MACE-MPA-0 (machine-learned potential) predicts that a neutral B vacancy (V<sub>B</sub>) in cubic AlB<sub>3</sub>N<sub>4</sub> in No. 215 (32 atoms per supercell, pure elements as reference) has a formation energy of 3.78 eV.